compound	space group	case	experimental value	functional	remark	result
BaNi4O8	R-3m, #166	-	-	PBEsol	-	DOS within ~0.4 eV of EF 0.661 states/eV per atom; near-EF spin polarization 54.29 %; maximum local spin moment 0.716 μB
RaAgPoF	P4/nmm, #129	-	-	PBEsol	-	calculated band-gap energy 0.53 eV
La3PdGe3	Imm2	neutral Ge vacancy (next to 2 Ge), 35-atom cell	-	r2SCAN	-	DOS within ~0.4 eV of EF 0.703 states/eV per atom
bridgmanite (MgSiO3)	Pnma, #62	Cu incorporated on the Mg sublattice (Cu_Mg), 1/8 substitution	undoped MgSiO3 (enstatite, Pbca): band gap = 8.8 eV (300 K, normal-incidence specular reflectance)	HISS	doubtful	calculated width of the largest electronic gap close to EF 4.507 eV
YGaAl2N4	Pm, #6	Ge incorporated on the Ga sublattice (Ge_Ga), 1/4 substitution	-	PET-OMat-S (machine-learned potential)	-	ΔE_sub 0.61 eV
wurtzstannite Cu2ZnSiSe4	-	Au incorporated on the Cu sublattice (Au_Cu), 1/8 substitution	-	PET-OMat-S+D3(BJ) (machine-learned potential)	-	ΔE_sub 0.70 eV
RhNbO4	P2/c, #13	-	-	BLYP	doubtful: it includes the strain energy of another functional's geometry	formation energy -1.84 eV atom⁻¹
KNaO	P3m1, #156	-	-	SevenNet-0+D3(BJ) (machine-learned potential)	doubtful: it relaxed to a cell whose proportions differ from the given one's by over 8%	volume 18.0 Å³ per atom
AgSn5	Fmmm, #69	neutral antisite Ag on the Sn sublattice (Ag_Sn) (site 2 of 3), supercell size: 24 atoms	-	TM	-	DOS within ~0.4 eV of EF 0.464 states/eV per atom
Sc6HfZr	Pmm2, #25	-	-	WC	doubtful: it includes the strain energy of another functional's geometry	energy of mixing ΔE_mix (reference states: Sc3Zr and Sc3Hf, both in space group Pmmn) 0.385 meV atom⁻¹
NbSe2Cl2	P-1, #2	sheet, 2 ML	-	r²SCAN+D3(BJ)-ATM	-	effective mass of electrons 2.88 m₀
Ni6In2SnSb	P2, #3	-	-	HSE12	-	DOS within ~0.4 eV of EF 0.343 states/eV per atom
KTi2F7	Cmmm, #65	-	-	r2SCAN	-	lattice constant a 6.411 angstrom; lattice parameter b 10.23 angstrom; cell parameter along the c axis 3.981 angstrom
RbSO2H	C2/m	neutral O vacancy (site 2 of 3), 40-atom cell	-	DD-RSH-CAM	-	calculated width of the largest electronic gap close to EF 6.611 eV; calculated E_gap (HOMO-LUMO) 6.611 eV
Pt3Au	Pmmm, #47	(1 1 0) facet, 9.1 Å thick	-	r2SCAN	-	average nearest-neighbor distance ⟨dNN⟩ 2.742 angstrom; film thickness (nucleus to nucleus) 7.273 angstrom; closest atom–atom distance 2.714 angstrom
SrAl2TiO6	C2/c, #15	(0 1 0) facet, 11.0 Å thick	-	r2SCAN	-	calculated smallest direct gap 2.983 eV